compound; symmetry; case; theory; result
NaAuS2; P21/c, monoclinic; Mössbauer signal from 197Au nuclei; r2SCAN; "quadrupolar splitting for Au 2.34 mm/s; zz component of the Au electric-field-gradient tensor in its principal axis system 21.9 ×10²¹ V/m²; Au-site field-gradient asymmetry parameter 0.22"
Y5PtGa2; I4/mcm, tetragonal; -; r2SCAN; "zz component of the Pt electric-field-gradient tensor in its principal axis system -7.88 ×10²¹ V/m²; Pt-site field-gradient asymmetry parameter 0.00"